Calculated properties

With HSE06 on r2SCAN geometries, we obtain for a Zn atom (bonded to 3 O; to 4 O without the defect; 2.67 Å from the defect) at an O vacancy holding two H (charge +2; as one H on metal and a hydroxyl; the missing O was bonded to 2 In and 2 Zn; nearest metals In at 2.0 Å, Zn at 2.2 Å, In at 2.4 Å, Zn at 2.7 Å and Zn at 3.1 Å) in amorphous In-Ga-Zn oxide (In:Ga:Zn = 3:1:1) (remark: such values missed their lab check; a learned potential made the glass) a quadrupole coupling C_Q of ⁶⁷Zn of 51.5 MHz.
With CCSD(T)//ωB97X-D3(BJ), we obtain for the gas-phase dissociative ionization e⁻ + Et2O → OEt + C2H5⁺ + 2 e⁻ (parent molecule: diethyl ether) (remark: a structure keeps a stray imaginary mode) a thermochemical threshold energy at 0 K of 11.71 eV.
Calculations on a pair made of a P-for-Si substitution and a N-for-O substitution (P_Si–N_O) in quartz (silicon(IV) oxide) in P3221 (charge +1, spin 1/2, about C1 symmetry, nucleus: O with 1 P at 1.53 Å and 1 Si at 1.68 Å, 2.67 Å from the atom with the most spin) with r2SCAN on HSE06 geometries yield a quadrupole coupling eQVzz/h of ¹⁷O of -7.23 MHz and a net spin on the atom (in its Voronoi cell) of 0.004 electrons.
With scalar-relativistic PBE0, we obtain for a free pair of neutral cobalt and silver atoms (lowest electronic state found, head-on collision, by centre-of-mass energy) (remark: not checked against measurements) a distance of closest approach (at 1 eV) of 1.898 Å, a distance of closest approach (at 3 eV) of 1.780 Å, a distance of closest approach (at 10 eV) of 1.575 Å, a distance of closest approach (at 30 eV) of 1.336 Å, a distance of closest approach (at 100 eV) of 1.063 Å and a distance of closest approach (at 300 eV) of 0.824 Å.
Calculations on the aqueous oxidation of the Si-Si bond of SiH(OH)2-SiH3 (a cluster model of silicon) by HO2⁻ (3 further explicit waters, etchant at 1 mol/L, multistep oxidation) with ωB97M-V/C-PCM//B3LYP-D4 (remark: this method missed its lab check) yield a Gibbs energy of the reactant complex relative to the separated reactants (25 °C) of -19.3 kJ/mol, a Gibbs energy of the first transition state relative to the separated reactants (Si-O forms, 25 °C) of 6.7 kJ/mol, a Gibbs energy of the intermediate relative to the separated reactants (adduct, 25 °C) of -12.1 kJ/mol, a Gibbs energy of the second transition state relative to the separated reactants (Si-O forms, Si-Si breaks, O-O breaks and H transfer, 25 °C) of 3.7 kJ/mol and a Gibbs energy of the product complex relative to the separated reactants (25 °C) of -564.6 kJ/mol.
With DFT-HSE06, we obtain for interstitial Pd in bixbyite In2O3 in Ia-3 (remark: a lower state may be missing; less sure for a partly filled d or f shell; the host's gap may be too narrow; this method missed its lab check) a transition level above valence band (+1/0) of 2.53 eV and a transition level below conduction band (+1/0) of 0.08 eV.
With PBE0-D3(BJ)/SMD//B3LYP-D4, we obtain for the aqueous cleavage of the B-O bond of B(OH)2-OSi(OH)3 (a cluster model of borosilicate glass) by HF with HCl (3 further explicit waters, etchant at 1 mol/L, its parts already together, associative path) (remark: this method missed its lab check; the change with temperature is unreliable) a log10 of the Eyring rate per bond in s⁻¹ (80 °C, 1 mol/L of preassociated etchant) of 5.9.
Calculations on the aqueous oxidation of the Si-Si bond of SiH3-SiH3 (a cluster model of silicon) by peracetic acid (3 further explicit waters, etchant at 1 mol/L, one-step oxidation) with ωB97M-V/SMD//B3LYP-D4 (remark: this method missed its lab check; the change with temperature is unreliable) yield a Gibbs energy barrier at 80 °C (largest rise from the reactants or any minimum reached first) of 126.3 kJ/mol and a log10 of the Eyring rate per bond in s⁻¹ (80 °C, 1 mol/L of etchant) of -5.8.
With HSE06//r2SCAN+rVV10, we obtain for hydroxyl-terminated m-HfO2 (-111), 2.3 terminal plus 2.3 bridging OH per nm², at a HF coverage of 0.8 per nm² (1.31 nm² cell) a highest occupied level of the slab's upper half (relative to vacuum) of -7.68 eV and a lowest unoccupied level of the slab's upper half (relative to vacuum) of -1.69 eV.
Calculations on the gas-phase dissociation GeEtCl3⁺ → GeEtCl2⁺ + Cl with ωB97M-V//ωB97X-D3(BJ) (remark: not checked against measurements) yield a dissociation energy at 0 K of 1.40 eV.
With rev-vdW-DF2, we obtain for detachment of CH2CHCH2 from surface-bound Al(CH2CHCH2), with both CH2CHCH2 and Al staying adsorbed, on Al/Ir-terminated IrAl(110) (remark: this method missed its lab check) an activation barrier from the adsorbed reactant of 0.68 eV.
With transition-state theory on rev-vdW-DF2//r2SCAN+rVV10, we obtain for the reaction [C2F3O2]* + HfCl4 → Cl* + [C2F3O2]HfCl3 at a full inhibitor layer of CF3COOH (bound by CF3COOH + NH2* → C2O2F3* + NH3; 3.4 per nm²) on a-Si3N4 with an areal density of 4.3 per nm² for NH2 and 4.3 per nm² for NH (1.16 nm² cell, gas at 10 Pa) (remark: not checked against measurements; its edge-sharing tetrahedra may be unusually reactive; one patch of a glass that a learned potential made; the slab has a lower form; with estimated vibrations) a log10 of the rate constant of the reaction from the adsorbed state in s⁻¹ (250 °C) of -4.9.
With HSE06 on r2SCAN geometries, we obtain for an In atom (neighbours O at 2.06, 2.11, 2.17 and 2.18 Å; nearest metal Ga at 3.01 Å; 1.95 Å from the defect) at an O vacancy (charge +1; the missing O was bonded to 3 In; nearest metals In at 1.9 Å, In at 2.0 Å, In at 2.6 Å, Ga at 2.9 Å and In at 3.1 Å) in low-density a-InGaZnO4 model with ρ = 5.53 g·cm⁻³ (remark: a learned potential made the glass; this form is never the stable one in HSE06) a net s spin on the atom (in its PAW sphere) of 0.056 electrons, a net p spin on the atom (in its PAW sphere) of 0.048 electrons and a net d spin on the atom (in its PAW sphere) of 0.014 electrons.
Calculations on O vacancy with added N near the amorphous Al2O3/amorphous InGa3Zn2O8 interface (0.3 Å into the amorphous InGa3Zn2O8 from interface 1) with DFT-HSE06 (remark: one site in one model; this method missed its lab check) yield an isotropic N-14 hyperfine coupling of the atom with the most spin (charge state +2) of 29.1 MHz.
Calculations on substitutional Pt (Pt_Au) in gold (Au) in Fm-3m with DFT-r2SCAN yield a relaxation volume (216-site supercell) of -2.8 Å³, a distance from the defect atom to the nearest Au atom of 2.89 Å and a Bader charge of the Pt defect atom of -0.12 e.
Calculations on the Σ19 (331)[1-10] symmetric tilt grain boundary in rock-salt TiC with DFT-r2SCAN (remark: not checked against measurements) yield a work of separation of 5.37 J/m².
With rev-vdW-DF2//r2SCAN+rVV10, we obtain for the reaction B2H6(g) → BH3* + BH3(g) (dissociative adsorption) at the two atoms of one dimer (bare Ge and bare Ge) on otherwise H-covered Si(001)-2×1, with its top layer of Ge (2.36 nm² cell) (remark: not checked against measurements) an adsorption energy before reaction (negative if bound) of -0.33 eV and a reaction energy (from the separated reactants to the separated products) of 0.70 eV.
Calculations on O vacancy near the amorphous HfO2/amorphous InGa3Zn2O8 interface (6.3 Å into the amorphous InGa3Zn2O8 from interface 1, at a site bonded to 2 Ga + 1 In, Fermi level at the VBM of amorphous InGa3Zn2O8, against O2 molecules) with DFT-r2SCAN (remark: one site in one model; not checked against measurements) yield a formation energy (charge +1) of 3.30 eV and a formation energy (charge 0) of 3.89 eV.
With DFT-r2SCAN, we obtain for diffusion of the interstitial O along the Σ5 (210)[001] symmetric tilt grain boundary in CsCl-type NiAl (remark: not checked against measurements) a migration barrier (along [001]) of 0.38 eV, a migration barrier (along [1-20]) of 2.24 eV, a migration barrier in the easiest direction minus the bulk's of 0.33 eV and a migration barrier in the easiest direction minus the bulk's, plus the segregation energy of -1.89 eV.
Calculations on electron-impact cracking of TeBr3 gas to TeBr2⁺ + Br + 2e⁻ with r2SCAN-D4//ωB97X-D3(BJ) (remark: not checked against measurements) yield a thermochemical threshold energy at 0 K of 9.84 eV.
With ωB97M-V/SMD//B3LYP-D4 with no outer waters, we obtain for the aqueous equilibrium [AsO2(OH)2]⁻ + C2H2O4 ⇌ [As(C2O4)(OH)4]⁻ (ligand, in any protonation state: oxalate) (remark: not checked against measurements, and ωB97M-V/SMD's mean absolute error on binding constants is 8.1 log units) a log10 of the equilibrium constant at 25 °C of 5.5 and a standard Gibbs energy of reaction at 25 °C of -31.2 kJ/mol.
Calculations on a Cl atom (in Cl3Hf; bonded to Hf, and to La of the surface) of the adsorbed product of the step HfCl4 → HfCl3* + Cl* on bare h-La2O3(0001) (coverage 0.83 per nm²) with PBEsol ΔSCF on r2SCAN+rVV10 geometries (remark: not checked against measurements; the product may have lower forms; a little less sure, as it converged slowly) yield a core-level Cl 2p3/2 binding-energy shift (relative to Cl bonded to Hf in gaseous HfCl4) of -2.75 eV.
Calculations on a single Cu adatom on Mo(110) with 0.25 ML Mg substituted into the top layer with r2SCAN+rVV10 (remark: this method missed its lab check on metal adatoms; the added element's arrangement is assumed) yield an adsorption energy from the free atom (negative if bound) of -3.898 eV.
Calculations on a Cl atom (in Cl3Si; bonded to Si; one of 3 alike) of reacted SiCl4 (split into Cl3H2NSi (with NH2 from the slab, with no bond to the surface) and Cl (on Al)) on AlN(0001) with 75% NH2 and 25% NH3 on the top-layer Al sites (coverage 1.00 per nm²) with r2SCAN on r2SCAN+rVV10 geometries (remark: the slab has an unscreened polarization field; other products may be lower) yield a Bader charge of Cl (ground state) of -0.75 e, a Bader charge of Cl (with the core hole, counting its charge) of 0.04 e, an adsorbate's gain of Bader electrons with the core hole (which overstates the charge transfer) of 0.13 and a range of the initial-state Cl 2p3/2 shifts over the like atoms (highest less lowest) of 0.06 eV.